Compound & Case & Theory & Remark & Result \\
\hline
gas-phase reaction TaCl4(NEt2) → TaCl4 + NEt2 & - & PBE0-D3(BJ) & not checked against measurements & BDE_298 300.1 kJ/mol; entropy change of the reaction at 298 K and 1 bar 198 J/(mol K) \\
gas-phase reaction Sn(CH2SiMe3)Cl3 → SnCl3 + CH2SiMe3 & - & CCSD(T)//PBE0-D3(BJ) & - & BDE_298 300.4 kJ/mol \\
gas-phase reaction TiF3Cl → TiF3 + Cl & - & PBE0-D3(BJ) & - & BDE_298 391.6 kJ/mol; entropy change of the reaction at 298 K and 1 bar 137 J/(mol K) \\
gas-phase reaction InMe(OMe)2 → InMe(OMe) + OMe & - & r2SCAN-D4//PBE0-D3(BJ) & not checked against measurements & BDE_298 272.5 kJ/mol \\
gas-phase reaction Ti(C5Me5)(OiPr)3 → Ti(C5Me5)(OiPr)2 + OiPr & - & ωB97M(2)//PBE0-D3(BJ) & not checked against measurements & BDE_298 386.7 kJ/mol \\
gas-phase reaction In(guan)3 → In(guan)2 + guan & guan: N,N'-diisopropyl-2-dimethylamidoguanidinato & ωB97M(2)//PBE0-D3(BJ) & not checked against measurements & BDE_298 339.8 kJ/mol \\
gas-phase reaction Si(SiMe3)(NMe2)3 → Si(NMe2)3 + SiMe3 & - & CCSD(T)//PBE0-D3(BJ) & - & BDE_298 329.7 kJ/mol \\
gas-phase reaction Sc(SiMe3)3 → Sc(SiMe3)2 + SiMe3 & - & CCSD(T)//PBE0-D3(BJ) & not checked against measurements; a large T1 diagnostic & BDE_298 218.5 kJ/mol \\
gas-phase reaction SnCl2(C2H4) → SnCl2 + C2H4 & - & ωB97M(2)//PBE0-D3(BJ) & not checked against measurements; a ligand is only loosely held & BDE_298 30.0 kJ/mol \\
gas-phase reaction Ti(CF3)Cl3 → TiCl3 + CF3 & - & ωB97M(2)//PBE0-D3(BJ) & - & BDE_298 197.2 kJ/mol \\
gas-phase reaction Mg(allyl)2 → Mg(allyl) + allyl & - & PBE0-D3(BJ) & not checked against measurements & BDE_298 204.4 kJ/mol; entropy change of the reaction at 298 K and 1 bar 169 J/(mol K) \\
gas-phase reaction Mo(C4H6)(CO)4 → Mo(CO)4 + butadiene & C4H6: butadiene & ωB97M(2)//PBE0-D3(BJ) & not checked against measurements & BDE_298 231.0 kJ/mol \\
gas-phase reaction ZrCl4(NHMe2) → ZrCl4 + HNMe2 & - & ωB97M-V//PBE0-D3(BJ) & not checked against measurements & BDE_298 107.5 kJ/mol; Gibbs free energy of reaction at 298 K and 1 bar 60 kJ/mol; Gibbs free energy of reaction at 500 K and 1 bar 27 kJ/mol; Gibbs free energy of reaction at 700 K and 1 bar -6 kJ/mol \\
the gas-phase reaction AsCl2(NHMe) → AsCl2 + NHMe & - & PBE0-D3(BJ) & not checked against measurements & BDE_298 262.5 kJ/mol; entropy change of the reaction at 298 K and 1 bar 174 J/(mol K) \\
the gas-phase reaction Pt(C5Me5)2 → Pt(C5Me5) + C5Me5 & - & ωB97M(2)//PBE0-D3(BJ) & not checked against measurements; far from the other functionals & BDE_298 377.6 kJ/mol \\
gas-phase reaction Zr(NCO)4 → Zr(NCO)3 + NCO & - & ωB97M-V//PBE0-D3(BJ) & not checked against measurements & BDE_298 493.7 kJ/mol; Gibbs free energy of reaction at 298 K and 1 bar 440 kJ/mol; Gibbs free energy of reaction at 500 K and 1 bar 402 kJ/mol; Gibbs free energy of reaction at 700 K and 1 bar 364 kJ/mol \\